With r²SCAN, we obtain for Cd3Ga5 in Pmm2 a near-Fermi-level density of states (DOS, window half-width ≈ 0.2 eV) of 0.336 states/eV per atom.
Calculations on a nanosheet of TiSnSe₄ with GGA-PBE yield a near-Fermi-level density of states (DOS, window half-width ≈ 0.2 eV) of 0.215 states/eV per atom.
Calculations on TlAsGe₂N₄ in I-4 with GGA-PBEsol yield a near-Fermi-level density of states (DOS, window half-width ≈ 0.2 eV) of 0.678 states/eV per atom.
Calculations on D019 MoCo₃ with r²SCAN yield a near-Fermi-level density of states (DOS, window half-width ≈ 0.2 eV) of 0.617 states/eV per atom, a spin polarization near E_F of 21.29 % and a largest local spin magnetic moment μ_spin of 0.844 μB.
Calculations on TaWS₃Se in P3m1 (+0.5% biaxial strain in the (0001) plane) with LAK yield a near-Fermi-level density of states (DOS, window half-width ≈ 0.2 eV) of 0.387 states/eV per atom.
Calculations on Hf3Ge in Pm-3n with GGA-PBE yield a near-Fermi-level density of states (DOS, window half-width ≈ 0.2 eV) of 1.177 states/eV per atom, a Hill shear modulus of 44.16 GPa, a polycrystalline Young's modulus (Hill) of 117.2 GPa, a c11 of 222.4 GPa, a c12 of 57.78 GPa and a c44 of 28.32 GPa.
Calculations on TlMnLaMoO6 in F-43m (on the lattice of TlMgLaMoO6) with DFT-LDA yield a near-Fermi-level density of states (DOS, window half-width ≈ 0.2 eV) of 0.343 states/eV per atom, a spin polarization near E_F of 10.31 % and a largest local spin magnetic moment μ_spin of 3.949 μB.
Calculations on C54 TiSi₂ (+1.5% biaxial strain in the (001) plane, other dimensions held) with GGA-PBE yield a near-Fermi-level density of states (DOS, window half-width ≈ 0.2 eV) of 0.375 states/eV per atom, an energy relative to the unstrained structure of 5.657 meV/atom and a mean biaxial stress (tension positive) of 4.706 GPa.
With optB88-vdW, we obtain for ordered Hf₀.₅Zr₀.₅N in P-6m2 a near-Fermi-level density of states (DOS, window half-width ≈ 0.2 eV) of 0.269 states/eV per atom and an average Fermi velocity of 6.093 10⁵ m/s.
Calculations on MoReS₄ in P-6m2 with r2SCAN+rVV10 yield a near-Fermi-level density of states (DOS, window half-width ≈ 0.2 eV) of 0.386 states/eV per atom, a spin polarization near E_F of 62.85 % and a largest local spin magnetic moment μ_spin of 0.798 μB.
Calculations on TaWS2Te2 in Cm (+2% uniaxial strain along [010]) with r2SCAN+D3(BJ) yield a near-Fermi-level density of states (DOS, window half-width ≈ 0.2 eV) of 0.537 states/eV per atom, an energy relative to the unstrained structure of 4.131 meV/atom and a uniaxial tensile stress (negative in compression) of 3.083 GPa.
Calculations on δ2-MoN (+4.5% uniaxial strain along [11-20], other dimensions held) with revTPSS yield a near-Fermi-level density of states (DOS, window half-width ≈ 0.2 eV) of 0.491 states/eV per atom and an average Fermi velocity of 6.606 10⁵ m/s.